AgPbPuSe3 (P21/m) by r2SCAN+rVV10 -> sizes of spin moments (with spin-orbit coupling, Pu) 4.61 μB, net spin moment (with spin-orbit coupling) 4.83 μB per formula unit
Li4NiMoO6 (C2) by r2SCAN+U -> magnetic moment 0.17 μB/atom
rhombohedral Bi$_2$GeSe$_4$ (R3m) by r2SCAN+rVV10 shifted to the HSE06 gap -> refractive index at 589 nm (across c) 5.51, refractive index at 589 nm (along c) 5.26
tetragonal MnRhPt$_2$ (P4/mmm) by r2SCAN+SOC -> magnetic anisotropy constant -5.19 MJ/m³, magnetic anisotropy energy -1.9 meV per magnetic atom
TaMo6 (I4/mmm) by r2SCAN -> unscreened plasma energy of free electrons 6.29 eV, least unscreened plasma energy over polarisations 6.09 eV, lowest plasmon 11.04 eV, plasmonic quality −ε1/ε2 at 633 nm 0.07, sunlight absorbed by an opaque piece 34 %, daylight through a 10 nm film 15 %
Ca8N (Fm-3m) by r2SCAN -> unscreened plasma energy of free electrons 2.66 eV, lowest plasmon 8.87 eV, plasmonic quality −ε1/ε2 at 633 nm 1.3, sunlight absorbed by an opaque piece 37 %, daylight through a 10 nm film 66 %, mean interband ε2 from 800 to 2500 nm 28
orthorhombic Rb$_8$As$_2$Se (Immm) by HSE06 -> calculated least direct gap 1.00 eV, calculated band gap with spin-orbit coupling 0.81 eV
Y5SbSe5 (C2/m) by r2SCAN+rVV10 -> plasma frequency 3.57 eV, rms Fermi velocity 6.72 ×10⁵ m/s, resistivity times mean free path 26.8 ×10⁻¹⁶ Ω m², lowest plasma frequency 3.07 eV, highest plasma frequency 3.95 eV, resistivity times mean free path along best axis 22.6 ×10⁻¹⁶ Ω m²
triclinic Ba$_2$Co$_2$Ge$_2$N (P-1) by r2SCAN -> largest spin moment within a sphere 0.87 μB
NaPu4O12 (P-1) by r2SCAN+U -> formation energy -2.59 eV/atom
KHAs2O6 (P21/c) by r2SCAN shifted to the HSE06 gap -> refractive index at 589 nm (at 13° from c) 1.67, refractive index at 589 nm (along b) 1.68, refractive index at 589 nm (at 18° from a) 1.68
monoclinic AuSb$_5$ (C2/m) by r2SCAN+rVV10 -> plasma frequency 7.50 eV, rms Fermi velocity 11.8 ×10⁵ m/s, resistivity times mean free path 11.0 ×10⁻¹⁶ Ω m², lowest plasma frequency 6.70 eV, highest plasma frequency 7.93 eV, resistivity times mean free path along best axis 10.3 ×10⁻¹⁶ Ω m²